DFT results

| formula | symmetry | functional | result |
|---|---|---|---|
| HfCoCuSi2 | I-4m2 | MACE-MPA-0 (machine-learned potential) | shear modulus (Hill average) 76.71 GPa; Young's modulus (Hill average) 198.8 GPa; elastic constant C11 221.6 GPa; elastic constant C12 114.0 GPa; elastic constant C13 129.6 GPa; elastic constant C33 287.1 GPa |
| TaV3Rh4 | I4/mmm | PET-OMat-S (machine-learned potential) | shear modulus (Hill average) 90.32 GPa; Young's modulus (Hill average) 237.4 GPa; highest zone-centre vibration of the computed cell 250.0 cm⁻¹; energy of mixing from VRh and TaRh in the P4/mmm structure 14.12 meV/atom; Poisson's ratio (Hill average) 0.314; longitudinal speed of sound in a polycrystal 5.556 km/s |
| CaNiSi2 | R-3m | MACE-MPA-0 (machine-learned potential) | shear modulus (Hill average) 56.71 GPa; Young's modulus (Hill average) 142.7 GPa; elastic constant C11 225.1 GPa; elastic constant C12 76.80 GPa; elastic constant C13 42.73 GPa; elastic constant C33 142.2 GPa |
| YAuTe2 | R-3m | PET-OMat-S (machine-learned potential) | shear modulus (Hill average) 6.57 GPa; Young's modulus (Hill average) 18.55 GPa; elastic constant C11 36.47 GPa; elastic constant C12 19.45 GPa; elastic constant C13 35.98 GPa; elastic constant C33 126.4 GPa |